SnAl₂Sc₈ (C2/m) by r2SCAN => DOS(EF) 0.60 per eV per atom
ScAgSe₂ (P4̄2₁m) by r2SCAN shifted to the HSE06 gap => index of refraction at 589 nm for light polarized perpendicular to the c-axis 3.82, refractive index at 589 nm for light polarized along c 3.86
Bi₄La₃Ca (Pm3̄m) by r2SCAN+rVV10 => ε″ (interband, 3 eV) 10, ε″ (interband, 5 eV) 9.5
YMn4B4 (P2/c) by r2SCAN => total magnetic moment per atom 0.00 μ_B/atom